Computed values

Crystal & Space group & System & Theory & Remark & Result \\
\hline
cubic yttrium sesquioxide & - & N$_\text{O}$–N$_\text{O}$, charge +4, C1 symmetry, local vibrational mode: the only one, mainly a stretch of N-N & r²SCAN & its lab check passed, but had no case like this & isotope shift of the harmonic wavenumber (¹⁵N in place of ¹⁴N at both of the defect's N) -73.1 cm-1 \\
HfO2 & Pca21 & interstitial H next to interstitial H, charge -2, C1 symmetry, local vibrational mode: the 3rd highest of 6 & r²SCAN & - & isotope shift of the harmonic wavenumber (D in place of H at both of the defect's H) -391.7 cm-1; harmonic H/D wavenumber ratio (D in place of H at both of the defect's H) 1.389 \\
cubic diindium trioxide & - & N$_\text{O}$–W$_\text{In}$, charge +2, C1 symmetry, local vibrational mode: the 5th highest of 6, in a phonon gap & r²SCAN & its lab check passed, but had no case like this & isotope shift of the harmonic wavenumber (¹⁵N in place of ¹⁴N at the defect's N) -1.2 cm-1 \\
4H-SiC & P63mc & C on Si's site next to Ti on Si's site, 4H polytype, charge -1, C1 symmetry, local vibrational mode: the 5th highest of 5, in a phonon gap & r²SCAN & its lab check passed, but had no case like this & isotope shift of the harmonic wavenumber (¹³C in place of ¹²C at the defect's C) -3.0 cm-1 \\
monoclinic zirconium(IV) oxide & P2$_1$/c & O$_\text{i}$–O$_\text{i}$, charge +1, at a 3-fold site of O, C1 symmetry, local vibrational mode: the highest of 2, mainly a stretch of O-O & r²SCAN & its lab check passed, but had no case like this & isotope shift of the harmonic wavenumber (¹⁸O in place of ¹⁶O at both of the defect's O) -23.5 cm-1; isotope shift of the harmonic wavenumber (¹⁸O in place of ¹⁶O at an O 1.39 Å from the defect's O) -30.2 cm-1 \\
C & Fd-3m & As on C's site next to interstitial C, charge +2, C1 but nearly Cs symmetry, local vibrational mode: the highest of 3 found about its light atoms, mainly a stretch of C-C & r²SCAN & - & isotope shift of the harmonic wavenumber (¹³C in place of ¹²C at the defect's C) -36.6 cm-1; isotope shift of the harmonic wavenumber (¹³C in place of ¹²C at a C 1.30 Å from the defect's C) -29.2 cm-1 \\
α-quartz germanium(IV) oxide & P3$_1$21 & N$_\text{O}$–H$_\text{i}$, charge +1, C1 symmetry, local vibrational mode: the 3rd highest of 3, an asymmetric Ge-N-Ge stretch, in a phonon gap & r²SCAN & its lab check passed, but had no case like this & isotope shift of the harmonic wavenumber (¹⁵N in place of ¹⁴N at the defect's N) -16.8 cm-1 \\
zinc-blende GaAs & F-43m & Mg on Ga's site next to interstitial Li, charge 0, C2v symmetry, local vibrational mode: the 2nd highest of 6 & r²SCAN & - & isotope shift of the harmonic wavenumber (⁶Li in place of ⁷Li at the defect's Li) 26.5 cm-1; isotope shift of the harmonic wavenumber (²⁶Mg in place of ²⁴Mg at the defect's Mg) -0.5 cm-1 \\
HfZrO4 & Pc & N on O's site next to Sc on Hf's site, polar orthorhombic phase, Hf and Zr in alternate (001) planes, charge +2, at a 3-fold site of O, C1 symmetry, local vibrational mode: the only one & r²SCAN & its lab check passed, but had no case like this & isotope shift of the harmonic wavenumber (¹⁵N in place of ¹⁴N at the defect's N) -20.0 cm-1 \\
2H-MoS2 & P63/mmc & Cl on S's site next to N on S's site, 2H polytype, at the measured lattice, charge 0, C3v symmetry, local vibrational mode: the 3rd highest of 3, mostly of atoms other than the defect's N, in a phonon gap & r²SCAN & its lab check passed, but had no case like this & isotope shift of the harmonic wavenumber (¹⁵N in place of ¹⁴N at the defect's N) -0.3 cm-1 \\
zinc monoxide (ZnO) & - & S$_\text{O}$–v$_\text{O}$, charge 0, Cs symmetry, local vibrational mode: the 2nd highest of 3, in a phonon gap & r²SCAN & its lab check passed, but had no case like this & isotope shift of the harmonic wavenumber (³⁴S in place of ³²S at the defect's S) -7.3 cm-1 \\
zinc-blende GaP & F-43m & Mg on Ga's site next to Si on Ga's site, charge 0, Cs symmetry, local vibrational mode: the 3rd highest of 4 found about its light atoms & r²SCAN & - & isotope shift of the harmonic wavenumber (³⁰Si in place of ²⁸Si at the defect's Si) -8.0 cm-1 \\
magnesium monoxide (MgO) & - & B$_\text{Mg}$–v$_\text{O}$, charge +2, Cs symmetry, local vibrational mode: the highest of 4 & r²SCAN & its lab check passed, but had no case like this & isotope shift of the harmonic wavenumber (¹⁰B in place of ¹¹B at the defect's B) 42.0 cm-1; isotope shift of the harmonic wavenumber (¹⁸O in place of ¹⁶O at an O 1.40 Å from the defect's B) -9.2 cm-1 \\
theta-aluminum(III) oxide & - & N$_\text{O}$–v$_\text{Al}$, charge 0, at a 3-fold site of O, Cs symmetry, local vibrational mode: the only one, mainly a stretch of O-N & r²SCAN & its lab check passed, but had no case like this & isotope shift of the harmonic wavenumber (¹⁵N in place of ¹⁴N at the defect's N) -24.6 cm-1; isotope shift of the harmonic wavenumber (¹⁸O in place of ¹⁶O at an O 1.28 Å from the defect's N) -34.4 cm-1 \\
gallium mononitride (GaN) & - & B$_\text{Ga}$–N$_\text{i}$, charge +2, Cs symmetry, local vibrational mode: the 9th highest of 11, in a phonon gap & r²SCAN & its lab check passed, but had no case like this & isotope shift of the harmonic wavenumber (¹⁵N in place of ¹⁴N at the defect's N) -3.7 cm-1; isotope shift of the harmonic wavenumber (¹⁰B in place of ¹¹B at the defect's B) 1.6 cm-1 \\
zirconium(IV) silicate (ZrSiO$_4$) & I4$_1$/amd & N$_\text{O}$–P$_\text{Si}$, charge -2, Cs symmetry, local vibrational mode: the highest of 3, mainly a stretch of P-N & r²SCAN & its lab check passed, but had no case like this; may lie within the host's longitudinal optical band & isotope shift of the harmonic wavenumber (¹⁵N in place of ¹⁴N at the defect's N) -20.5 cm-1 \\
beta-Ga2O3 & C2/m & Al on Ga's site next to Si on Ga's site, charge +1, at a 6-fold site of Ga and a 4-fold site of Ga, Cs symmetry, local vibrational mode: the highest of 4, mainly a stretch of O-Si & r²SCAN & its lab check passed, but had no case like this & isotope shift of the harmonic wavenumber (³⁰Si in place of ²⁸Si at the defect's Si) -10.5 cm-1; isotope shift of the harmonic wavenumber (¹⁸O in place of ¹⁶O at an O 1.65 Å from the defect's Si) -17.8 cm-1 \\
CuAu-I ordered InGaAs2 & P-4m2 & vacancy of In next to interstitial H, In and Ga in alternate (001) planes (the real alloy is mostly random), charge -1, Cs symmetry, local vibrational mode: the 2nd highest of 3, a bend or wag of H across its bond to As & r²SCAN & a nearby empty level may soften the modes too much & isotope shift of the harmonic wavenumber (D in place of the defect's H) -164.2 cm-1; harmonic H/D wavenumber ratio (D in place of the defect's H) 1.393 \\
cuprite (red copper oxide) & - & N$_\text{O}$–v$_\text{O}$, charge -1, Cs but nearly C3v symmetry, local vibrational mode: the highest of 3 & r²SCAN & its lab check passed, but had no case like this; the structure may be metastable in r2SCAN & isotope shift of the harmonic wavenumber (¹⁵N in place of ¹⁴N at the defect's N) -19.2 cm-1 \\
germanium (Ge) & - & C$_\text{Ge}$–H$_\text{i}$, at the measured lattice, charge 0, C3v symmetry, local vibrational mode: the 3rd highest of 4, 2-fold degenerate & r²SCAN & - & isotope shift of the harmonic wavenumber (D in place of the defect's H) -25.2 cm-1; harmonic H/D wavenumber ratio (D in place of the defect's H) 1.049; isotope shift of the harmonic wavenumber (¹³C in place of ¹²C at the defect's C) -18.2 cm-1 \\
ZnTe & F-43m & Cl on Te's site next to interstitial H, charge 0, C2v symmetry, local vibrational mode: the 4th highest of 4 & r²SCAN & - & isotope shift of the harmonic wavenumber (³⁷Cl in place of ³⁵Cl at the defect's Cl) -4.4 cm-1 \\
aluminium nitride (AlN) & - & Hf$_\text{Al}$–H$_\text{i}$, charge 0, Cs symmetry, local vibrational mode: the highest of 3, mainly a stretch of Hf-H & r²SCAN & - & isotope shift of the harmonic wavenumber (D in place of the defect's H) -542.2 cm-1; harmonic H/D wavenumber ratio (D in place of the defect's H) 1.403 \\
2H-WSe2 & P63/mmc & vacancy of W next to interstitial H, 2H polytype, at the measured lattice, charge -2, Cs but nearly C2v symmetry, local vibrational mode: the 2nd highest of 3, an asymmetric W-H-W stretch & r²SCAN & - & isotope shift of the harmonic wavenumber (D in place of the defect's H) -345.9 cm-1; harmonic H/D wavenumber ratio (D in place of the defect's H) 1.411 \\
A-type lanthanum sesquioxide & - & Si$_\text{La}$–v$_\text{O}$, charge +3, at a 4-fold site of O, 6-fold site of O and a 4-fold site of O, C1 symmetry, local vibrational mode: the 2nd highest of 4 & r²SCAN & its lab check passed, but had no case like this & isotope shift of the harmonic wavenumber (³⁰Si in place of ²⁸Si at the defect's Si) -12.7 cm-1 \\